When a Si vacancy near the interface of SiO2 on 4H-SiC(1-100) (2.8 Å into the 4H-SiC from interface 1, at a site bonded to 4 C) is calculated with HISS (remark: one site in one model; a metastable level in HSE06; the defect moves or rebonds away from this site; the same calculation in HSE06 missed its lab check), the transition level above valence band of 4H-SiC (+1/0) is 2.38 eV and the transition level above valence band of 4H-SiC (0/-1) is 1.85 eV. We ran r²SCAN on an O atom (of a hydroxyl; neighbours Zn at 1.97 Å (which has 4 O), Zn at 2.13 Å (4 O), In at 2.30 Å (5 O); H at 1.006 Å; 1.01 Å from the defect) at interstitial H (charge -1; as a hydroxyl; nearest metals Zn at 2.3 Å, Zn at 2.3 Å, Zn at 2.5 Å, Zn at 2.5 Å and In at 2.6 Å) in amorphous InZnO_x (In/Zn = 1/5) (remark: such values missed their lab check; a learned potential made the glass; it may ionize in a larger cell; metals trap two of the electrons, and in HSE06 such forms are almost never as stable as charge +1) and found that its quadrupole coupling C_Q of ¹⁷O is -3.47 MHz and its field-gradient asymmetry η is 0.34. When a carbon–copper defect pair (C(O)–Cu(i)) in low quartz (SiO2) (charge +2, spin 1/2, about C1 symmetry, nucleus: Si with 3 O at 1.57 to 1.68 Å and 1 C at 1.84 Å, 1.84 Å from the atom with the most spin) is calculated with PBEsol on HSE06 geometries (remark: may be spin-contaminated; the isotropic part lacks core polarization), the isotropic ²⁹Si hyperfine coupling a is 21.7 MHz and the axial ²⁹Si hyperfine coupling b (A∥ = a + 2b) is -1.59 MHz. We ran r²SCAN on an H atom (neighbours In at 1.78 Å (which has 4 O), In at 2.12 Å (4 O), Zn at 2.19 Å (4 O); nearest O at 2.26 and 2.66 Å) at an O vacancy with one H 2.5 Å away (charge 0; as H on metal; the missing O was bonded to 1 In, 1 Ga and 2 Zn; the metals nearest to the vacant site are Ga at 1.8 Å, Zn at 2.1 Å, In at 2.4 Å, Zn at 2.5 Å and Ga at 3.3 Å) in amorphous In-Ga-Zn oxide (In:Ga:Zn = 1:1:4) (remark: not checked against measurements; a learned potential made the glass; this form is never the stable one in HSE06) and found that its isotropic ¹H hyperfine coupling is 41.3 MHz, its principal ¹H hyperfine value (smallest in size) is 39.7 MHz, its principal ¹H hyperfine value (middle in size) is 40.0 MHz and its principal ¹H hyperfine value (largest in size) is 44.3 MHz. When C diffusion along the coincidence interface of Cu(111) with Si-terminated 3C-SiC(111) (matched at 13:9 surface cells, rotated by 13.9°, SiC strained by -1.4% and -1.4%) is calculated with r²SCAN (remark: this method missed its lab check; an idealized interface), the energy of the substitutional C above the most stable state of C there is 0.37 eV and the energy of the interstitial C above the most stable state of C there is 0.00 eV. We ran ωB97X-D3(BJ) on gaseous WH(OOH)Cp2 and found that its dipole moment is 1.90 D. We ran RPBE on rescaled r2SCAN geometries on cleavage through a sheet of Pd on Cu sites in the (100) plane of Cu in Fm-3m (3.92 Pd per nm² or 1 per 4 primitive cells of the plane, neutral cell, cut between atomic planes 1.79 Å apart) (remark: not checked against measurements) and found that its change in the rigid work of separation per Pd atom (from the pure crystal's) is 0.00 eV, its peak traction (in rigid separation, estimated at r2SCAN's peak opening) is 18.6 GPa and its relative change in the peak traction (from the pure crystal's, estimated at r2SCAN's peak opening) is 2.0 %. When a gold–boron defect pair (Au(Si)–B(Si)) in Si-I (net magnetization 1 μB (q = +1), 2 μB (q = 0)) is calculated with HSE06 (remark: the spin is unsure; such barriers missed their lab check, and real ones can be far lower), the Marcus capture barrier (electron capture at charge +1) is 1.76 eV and the Marcus capture barrier (hole capture at charge 0) is 0.08 eV.